| crystal | symmetry | case | method | remark | result | experiment |
|---|---|---|---|---|---|---|
| Na<sub>3</sub>Cl<sub>2</sub>F | I4/mmm | using the Ag<sub>3</sub>Cl<sub>2</sub>F cell parameters | DFT-PBEsol | - | mean nearest-neighbour (NN) spacing 2.432 angstrom; mean distance between the Na site and its first-shell neighbors 2.556 angstrom | - |
| In5YN6 | P31m | - | DFT (r2SCAN) | - | mass per unit volume 6.448 g cm⁻³; mean nearest-neighbour (NN) spacing 2.172 angstrom; unit-cell parameter a 6.231 angstrom; c-axis lattice parameter 5.722 angstrom; average distance from the Y site to its 4 nearest neighbors 2.256 angstrom | - |
| In<sub>2</sub>PAs | P-4m2 | - | revPBE | - | lowest optical phonon frequency at Γ (imaginary shown as negative) 59.05 cm^-1 | - |
| HfNI | - | 2D form, +1% equibiaxial in-plane strain | PET-OMat-S+D3(BJ) (machine-learned potential) | without LO-TO splitting | maximum zone-center phonon frequency (no LO-TO splitting) 655 cm^-1 | - |
| TaMoN<sub>2</sub> | P-6 | +3% [11-20] uniaxial strain | DFT (r2SCAN) | - | computed energy gap 0.00 eV | - |
| SnSi<sub>2</sub>O<sub>6</sub> | C222 | (001) biaxial strain, ε = +4.5% | DFT-PBEsol | - | computed minimum direct band gap 3.250 eV | - |
| Cu<sub>2</sub>GaAlSe<sub>4</sub> | I-4 | - | DFT-PBE | - | computed energy gap 0.55 eV | CuAl0.5Ga0.5Se2 (alloy): band gap 2.21 eV (single crystal, 10 K, from A exciton series, wavelength-modulated reflectivity) |
| Cd<sub>5</sub>Mg<sub>3</sub>Te<sub>8</sub> | Cm | - | DFT-PBE | - | computed minimum direct band gap 1.123 eV | - |